DFT results

Ni2CoO4 spinel [Fd-3m]; r2SCAN+U; closest Co–O contact distance 1.89 Å; closest Ni–O contact distance 1.98 Å
TiGeSe3 [Pnma]; HSE06; computed bandgap 0.59 eV
Cs3Rb2TlBr6 [C2/m]; r2SCAN+rVV10; me* 0.70 m_e
V2WOs [Fm-3m]; r²SCAN; N(EF) with SOC 0.36 per eV per atom; E_coh with spin-orbit coupling 6.47 eV per atom
LiPaN2 [I4_1/amd]; r²SCAN; volume 13.9 Å³/atom
Rh2MnSb [I4/mmm]; r²SCAN; DOS(EF) 0.32 per eV per atom
Cs2MgCdBi2 [P-4m2]; r2SCAN+rVV10; magnitude of CQ(Bi) 215 MHz; maximum bismuth nuclear quadrupole resonance (NQR) frequency 33.9 MHz
Sc3Hf2Zn3 [Immm]; r²SCAN; unscreened plasma energy of the conduction electrons 3.08 eV; minimum unscreened plasma energy over polarizations 2.17 eV; lowest bulk plasmon energy 14.46 eV; solar-weighted absorptance of an optically thick sample 45 %; VLT (10 nm film) 25 %; width of the energy range where the principal components of Re ε differ in sign 0.00 eV
LaZn2Si2 [I4/mmm]; r²SCAN; mean La Bader volume 21.9 Å^3; mean Zn Bader volume 15.1 Å^3; mean Si Bader volume 20.5 Å^3
CdInF5 [C2/c]; r2SCAN shifted to the HSE06 gap; E_onset (direct absorption, α = 1/μm) 6.26 eV; computed onset–gap separation (E_onset − E_gap) 0.86 eV; E_onset (direct absorption, α = 10/μm) 7.11 eV; α at 589 nm (direct transitions only) 0.00 per μm; ideal PCE at 0.5 μm absorber thickness (direct transitions only) 0.0 %
RbPb2CeCl8 [P2/m]; HSE06; computed bandgap 4.12 eV
Sr2Pd2Bi [C2/c]; r2SCAN+rVV10; bare plasma frequency ωpl 2.00 eV; rms electron group velocity at EF 3.05 ×10⁵ m/s; ρλ 39.8 ×10⁻¹⁶ Ω m²; minimum plasma energy ħω_p 1.68 eV; ħω_p (max) 2.36 eV; electrical resistivity times electron mean free path (ρ·λ) for transport along the best axis 31.9 ×10⁻¹⁶ Ω m²
Cr2Ni9Ir [P-1]; r²SCAN; modulus of the Cr atomic spin moment with SO coupling 2.53 μ_B; total spin magnetization with SOC 4.68 μB per formula unit
RhIr3Ge4 [Pm]; r²SCAN; computed band gap including spin-orbit coupling 0.00 eV
FeRhPt2 [Cmmm]; r²SCAN; mean Fe Bader volume 10.0 Å^3; mean Rh Bader volume 13.8 Å^3; mean Pt Bader volume 16.7 Å^3
Ba8IrIn2 [C2/m]; r²SCAN; DOS(EF) 0.74 per eV per atom
Y6SbP2S3 [C2/m]; r²SCAN; Re(ε) at 633 nm 3.0; imaginary part of the relative permittivity at 633 nm 2.5
LaMg7Zn5 [Imm2]; r²SCAN; electron occupation of the 5d subshell per lanthanum atom 3.5; occupied La 5d band center relative to the Fermi level -1.54 eV; electron occupation of the 4f subshell per lanthanum atom 0.1; occupied La 4f band center relative to the Fermi level -1.11 eV; electron occupation of the 3d subshell per zinc atom 10; occupied Zn 3d band center relative to the Fermi level -7.54 eV
Sr2Ag2NiO2Se2 [I4/mmm]; r²SCAN; G 41.0 GPa; elastic modulus (E) 104 GPa; Poisson coefficient 0.27; density ρ 6.52 g/cm^3; bulk modulus −V(∂P/∂V) 71.2 GPa; elastic anisotropy (universal index) 0.45
TlZnCrF6 [P312]; r2SCAN+U; computed minimum direct band gap 3.87 eV; computed band gap including spin-orbit coupling 3.69 eV
C28H22CuN8O6 [P-1]; r2SCAN+rVV10 shifted to the HSE06 gap; E_onset (direct absorption, α = 1/μm) 4.38 eV; computed onset–gap separation (E_onset − E_gap) 1.15 eV; E_onset (direct absorption, α = 10/μm) 4.62 eV; α at 589 nm (direct transitions only) 0.00 per μm; ideal PCE at 0.5 μm absorber thickness (direct transitions only) 0.6 %
PuMg2As2 [P-3m1]; r²SCAN; Pu local moment 5.28 μ_B; As local moment -0.04 μ_B
FePt3 [Pmmn]; r²SCAN (remark: metallic, and in good metals electrons carry most of the heat); K/G 3.62; vl 4.29 km s⁻¹; transverse sound velocity 1.93 km s⁻¹; average sound speed v_avg 2.17 km s⁻¹; Debye temperature θD 264 K; κL,min 0.75 W m-1 K-1
Au4InSn2Bi [I4/mmm]; HSE06; computed bandgap 0.00 eV